harmonic transition-state theory on optB88-vdW//rev-vdW-DF2 predicts that SiBr3Cl(ads) → SiBr3(ads) + Cl(ads) on HfSi(210) (Si termination, b < c < a setting) (remark: the same calculation in rev-vdW-DF2 missed its lab check on barriers; the path may rise further; only an estimate, as no saddle converged; further bonds break past the saddle) has a log10(k_1/s⁻¹), forward step, T = 200 °C of 12.2, a log10(k_1/s⁻¹), forward step, T = 300 °C of 12.2, a log10(k_1/s⁻¹), forward step, T = 400 °C of 12.2, a log10 of the reverse reaction rate per site in s⁻¹ at unit coverages and 300 °C of -9.5 and a log10 of the reactive sticking coefficient at 300 °C of 0.0.
harmonic transition-state theory on rev-vdW-DF2 gives CH3CH(CH3)NCHCNCH(CH3)CH3(a) → CH3CH(CH3)NCHCNC(CH3)CH3(a) + H(a) on CoSi2(110)-Co/Si (remark: this method missed its lab check on barriers) a log10(k_1/s⁻¹), forward step, T = 200 °C of 3.2, a log10(k_1/s⁻¹), forward step, T = 300 °C of 4.8, a log10(k_1/s⁻¹), forward step, T = 400 °C of 6.0 and a log10 of the reverse reaction rate per site in s⁻¹ at unit coverages and 300 °C of 7.4.
harmonic transition-state theory on optB88-vdW//rev-vdW-DF2 predicts that Al(N(CH3)2)2(ads) + CuCl(ads) → Al(N(CH3)2)2Cl(ads) + Cu(ads) on η2-CuAl(001) with mixed Al/Cu termination, axes b < c < a (remark: the same calculation in rev-vdW-DF2 missed its lab check on barriers) has a log10(k_f/s⁻¹) at 200 °C, per site at unit coverages of 1.7, a log10(k_f/s⁻¹) at 300 °C, per site at unit coverages of 3.6, a log10(k_f/s⁻¹) at 400 °C, per site at unit coverages of 5.0 and a log10 of the reverse reaction rate per site in s⁻¹ at unit coverages and 300 °C of 3.3.
harmonic transition-state theory on r²SCAN+rVV10//rev-vdW-DF2 predicts that CH3OH(ads) → CH2OH(ads) + H(ads) on Ir(211) with 1.6 nm⁻² of preadsorbed hexafluoroacetylacetonate (1.82 nm² cell, hfac: hexafluoroacetylacetonate) (remark: the same calculation in rev-vdW-DF2 missed its lab check on clean surfaces' barriers) has a log10(k_1/s⁻¹), forward step, T = 200 °C of 8.3, a log10(k_1/s⁻¹), forward step, T = 300 °C of 9.1, a log10(k_1/s⁻¹), forward step, T = 400 °C of 9.6 and a log10 of the reverse reaction rate per site in s⁻¹ at unit coverages and 300 °C of 3.0.
harmonic transition-state theory on RPBE//rev-vdW-DF2 gives RuO(OH)* + H* → RuO* + H2O* on RuAl(110) (Al/Ru termination) (remark: the saddle is only one stage's, and another may be higher; DFT didn't follow the whole path) a log10(k_f/s⁻¹) at 200 °C, per site at unit coverages of -3.3, a log10(k_f/s⁻¹) at 300 °C, per site at unit coverages of -0.3, a log10(k_f/s⁻¹) at 400 °C, per site at unit coverages of 1.9 and a log10 of the reverse reaction rate per site in s⁻¹ at unit coverages and 300 °C of 3.7.
harmonic transition-state theory on r²SCAN+rVV10//rev-vdW-DF2 gives the reaction NbH3Cp2* → NbH2Cp2* + H* on Si-terminated NbSi2(10-12) precovered with 4.9 I per nm² (2.05 nm² cell) (remark: the same calculation in rev-vdW-DF2 missed its lab check on clean surfaces' barriers; the surface itself rearranges; may be too fast, as any rise to the separated fragments isn't counted) a log10(k_1/s⁻¹), forward step, T = 200 °C of 4.7, a log10(k_1/s⁻¹), forward step, T = 300 °C of 6.2 and a log10(k_1/s⁻¹), forward step, T = 400 °C of 7.2.
harmonic transition-state theory on r²SCAN+rVV10//rev-vdW-DF2 predicts that the reaction MoCl5* → MoCl4* + Cl* on Mo(110) precovered with 5.3 CO per nm² (1.12 nm² cell) (remark: the same calculation in rev-vdW-DF2 missed its lab check on clean surfaces' barriers; an adsorbed state may be short-lived; it may split as it lands; may be too fast, as any rise to the separated fragments isn't counted) has a log10(k_1/s⁻¹), forward step, T = 200 °C of 10.3, a log10(k_1/s⁻¹), forward step, T = 300 °C of 10.7 and a log10(k_1/s⁻¹), forward step, T = 400 °C of 10.9.
harmonic transition-state theory on optB88-vdW//rev-vdW-DF2 gives the reaction Ru(CH2CHCHCH2)(CO)3* → Ru(CH2CHCHCH2)(CO)2* + CO* on Ru(0001) precovered with 7.5 NH per nm² (1.59 nm² cell) (remark: the same calculation in rev-vdW-DF2 missed its lab check on clean surfaces' barriers; a ligand is bound by another atom than usual; the layer has a lower arrangement that the search missed; may be too fast, as any rise to the separated fragments isn't counted) a log10(k_1/s⁻¹), forward step, T = 200 °C of 11.8, a log10(k_1/s⁻¹), forward step, T = 300 °C of 12.1 and a log10(k_1/s⁻¹), forward step, T = 400 °C of 12.3.
harmonic transition-state theory on optB88-vdW//rev-vdW-DF2 gives the reaction Ti(N(CH3)2)2Cl2* → Ti(N(CH3)2)Cl2* + N(CH3)2* on Si-terminated C54-TiSi2(111) precovered with 17.6 Ti per nm² (in-plane cell area 1.36 nm²) (remark: the same calculation in rev-vdW-DF2 missed its lab check on clean surfaces' barriers; the program warned about an electronic state; an adsorbed state may be short-lived; it may split as it lands; may be too fast, as any rise to the separated fragments isn't counted) a log10(k_1/s⁻¹), forward step, T = 200 °C of 10.6, a log10(k_1/s⁻¹), forward step, T = 300 °C of 11.1 and a log10(k_1/s⁻¹), forward step, T = 400 °C of 11.4.
harmonic transition-state theory on optB88-vdW//rev-vdW-DF2 predicts that PtF5* → PtF4* + F* on Pt(111) (remark: the same calculation in rev-vdW-DF2 missed its lab check on barriers) has a log10(k_1/s⁻¹), forward step, T = 200 °C of 7.6, a log10(k_1/s⁻¹), forward step, T = 300 °C of 8.6, a log10(k_1/s⁻¹), forward step, T = 400 °C of 9.2 and a log10 of the reverse reaction rate per site in s⁻¹ at unit coverages and 300 °C of 3.8.
harmonic transition-state theory on r²SCAN+rVV10//rev-vdW-DF2 gives decomposition of adsorbed Hf(CH3O)(CH3) to adsorbed Hf(CH3) and adsorbed CH3O on Hf/N-terminated HfN(100) (remark: the same calculation in rev-vdW-DF2 missed its lab check on barriers) a log10(k_1/s⁻¹), forward step, T = 200 °C of -5.1, a log10(k_1/s⁻¹), forward step, T = 300 °C of -2.1, a log10(k_1/s⁻¹), forward step, T = 400 °C of 0.0 and a log10 of the reverse reaction rate per site in s⁻¹ at unit coverages and 300 °C of 6.1.
harmonic transition-state theory on r²SCAN+rVV10//rev-vdW-DF2 predicts that *CHCHCHCHCCHCH + *O → *CHCHCCHCHCHC + *OH on Rh(100) (remark: the same calculation in rev-vdW-DF2 missed its lab check on barriers) has a log10(k_f/s⁻¹) at 200 °C, per site at unit coverages of 3.6, a log10(k_f/s⁻¹) at 300 °C, per site at unit coverages of 5.1, a log10(k_f/s⁻¹) at 400 °C, per site at unit coverages of 6.2 and a log10 of the reverse reaction rate per site in s⁻¹ at unit coverages and 300 °C of 2.8.
harmonic transition-state theory on optB88-vdW//rev-vdW-DF2 predicts that the rearrangement cyclo[C(CH3)N(CH3)SiHN(CH3)]* → SiHN(C(CH3)(NCH3))(CH3)* on Ni (111) (remark: the same calculation in rev-vdW-DF2 missed its lab check on barriers; a lower path, on which other bonds change too, may exist) has a log10(k_1/s⁻¹), forward step, T = 200 °C of 10.0, a log10(k_1/s⁻¹), forward step, T = 300 °C of 10.5, a log10(k_1/s⁻¹), forward step, T = 400 °C of 10.8 and a log10 k_r (s⁻¹) for the reverse reaction at 300 °C of 6.9.
harmonic transition-state theory on r²SCAN+rVV10//rev-vdW-DF2 gives the reaction Cu(acac)* → Cu(CH3C(O)CHC(CH2)O)* + H* on Al/Cu-terminated θ-CuAl2(101) (acac: acetylacetonate) (remark: the same calculation in rev-vdW-DF2 missed its lab check on barriers) a log10(k_1/s⁻¹), forward step, T = 200 °C of 1.2, a log10(k_1/s⁻¹), forward step, T = 300 °C of 3.0 and a log10(k_1/s⁻¹), forward step, T = 400 °C of 4.3.
harmonic transition-state theory on r²SCAN+rVV10//rev-vdW-DF2 gives the reaction AlI3* → AlI2* + I* on Al/Ir-terminated IrAl(110) precovered with 3.9 Al per nm² (1.02 nm² cell) (remark: the same calculation in rev-vdW-DF2 missed its lab check on clean surfaces' barriers; it may split as it lands; may be too fast, as any rise to the separated fragments isn't counted) a log10(k_1/s⁻¹), forward step, T = 200 °C of 11.8, a log10(k_1/s⁻¹), forward step, T = 300 °C of 11.9 and a log10(k_1/s⁻¹), forward step, T = 400 °C of 11.9.
harmonic transition-state theory on RPBE//rev-vdW-DF2 gives the reaction IrCl(CO)3* → Ir(CO)3* + Cl* on Si-terminated IrSi(011) (axes b < a < c) precovered with 3.8 N(CH3)2 per nm² (in-plane cell area 1.57 nm²) (remark: it may split as it lands; may be too fast, as any rise to the separated fragments isn't counted; the reactant is unbound in this method, so this means little) a log10(k_1/s⁻¹), forward step, T = 200 °C of 11.3, a log10(k_1/s⁻¹), forward step, T = 300 °C of 11.4 and a log10(k_1/s⁻¹), forward step, T = 400 °C of 11.6.
harmonic transition-state theory on rev-vdW-DF2 gives cleavage of chlorine from surface-bound AlClI3, with AlI3 and Cl both staying adsorbed, on NiAl(100) terminated by aluminum (remark: this method missed its lab check on barriers; an adsorbate has partly split) a log10(k_1/s⁻¹), forward step, T = 200 °C of 10.5, a log10(k_1/s⁻¹), forward step, T = 300 °C of 10.9 and a log10(k_1/s⁻¹), forward step, T = 400 °C of 11.1.
harmonic transition-state theory on RPBE//rev-vdW-DF2 gives the reaction Sc(CH3C(O)CHC(CH2)O)(acac)* → Sc(acac)* + CH3C(O)CHC(CH2)O* on Sc/Si-terminated ScSi(010) (axes c < a < b) (acac: acetylacetonate) (remark: only an estimate, as no saddle converged) a log10(k_1/s⁻¹), forward step, T = 200 °C of -14.2, a log10(k_1/s⁻¹), forward step, T = 300 °C of -9.5, a log10(k_1/s⁻¹), forward step, T = 400 °C of -6.2 and a log10 of the reverse reaction rate per site in s⁻¹ at unit coverages and 300 °C of 3.0.
harmonic transition-state theory on optB88-vdW//rev-vdW-DF2 gives Si3H8(ads) → SiH3SiHSiH3(ads) + H(ads) over Cp-precovered (1.9 per nm²) Co/Si-terminated CoSi(100) (in-plane cell area 1.56 nm²) (remark: the same calculation in rev-vdW-DF2 missed its lab check on clean surfaces' barriers; an adsorbate has partly split; an adsorbed state may be short-lived; it may split as it lands) a log10(k_1/s⁻¹), forward step, T = 200 °C of 10.5, a log10(k_1/s⁻¹), forward step, T = 300 °C of 11.0 and a log10(k_1/s⁻¹), forward step, T = 400 °C of 11.4.
harmonic transition-state theory on RPBE//rev-vdW-DF2 gives the reaction Ni(Me-amd)2* → Ni(Me-amd)* + Me-amd* on Ni/Si-terminated NiSi(111) precovered with 2.6 H per nm² (1.54 nm² cell, Me-amd: N,N'-dimethylacetamidinate) (remark: the saddle has no imaginary mode on a rigid slab; may be too fast, as any rise to the separated fragments isn't counted) a log10(k_1/s⁻¹), forward step, T = 200 °C of 9.5, a log10(k_1/s⁻¹), forward step, T = 300 °C of 10.1, a log10(k_1/s⁻¹), forward step, T = 400 °C of 10.5 and a log10 of the reactive sticking coefficient at 300 °C, neglecting site blocking by the layer of 0.0.
harmonic transition-state theory on optB88-vdW//rev-vdW-DF2 gives decomposition of adsorbed CH3NCH to adsorbed CH3N and adsorbed CH on Si/Ti-terminated Ti5Si3(0001) (remark: the same calculation in rev-vdW-DF2 missed its lab check on barriers; the program warned about an electronic state) a log10(k_1/s⁻¹), forward step, T = 200 °C of 2.9, a log10(k_1/s⁻¹), forward step, T = 300 °C of 4.8, a log10(k_1/s⁻¹), forward step, T = 400 °C of 6.1 and a log10 of the reverse reaction rate per site in s⁻¹ at unit coverages and 300 °C of -6.7.
harmonic transition-state theory on RPBE//rev-vdW-DF2 gives the reaction AlCpI* → Al(Cp)* + I* on Al/Co-terminated CoAl(110) (remark: an adsorbate's ring lies on the surface, and has nearly left its metal; close to its periodic image, so may depend on the cell's size; an earlier saddle may be higher) a log10(k_1/s⁻¹), forward step, T = 200 °C of 5.0, a log10(k_1/s⁻¹), forward step, T = 300 °C of 6.2 and a log10(k_1/s⁻¹), forward step, T = 400 °C of 7.1.
harmonic transition-state theory on RPBE//rev-vdW-DF2 gives bond cleavage in Ta(CH3O)(NH3)* yielding Ta(CH3O)(NH2)* + H* on ε-TaN(10-11) terminated by N atoms a log10(k_1/s⁻¹), forward step, T = 200 °C of 7.3, a log10(k_1/s⁻¹), forward step, T = 300 °C of 8.2, a log10(k_1/s⁻¹), forward step, T = 400 °C of 8.9 and a log10 of the reverse reaction rate per site in s⁻¹ at unit coverages and 300 °C of -4.5.
harmonic transition-state theory on rev-vdW-DF2 predicts that the elementary step CoH(PF3)3* + * → CoH(PF3)2* + PF3* on Co(0001) (remark: this method missed its lab check on barriers) has a log10(k_1/s⁻¹), forward step, T = 200 °C of 7.5, a log10(k_1/s⁻¹), forward step, T = 300 °C of 8.4, a log10(k_1/s⁻¹), forward step, T = 400 °C of 9.0 and a log10 of the reverse reaction rate per site in s⁻¹ at unit coverages and 300 °C of 7.0.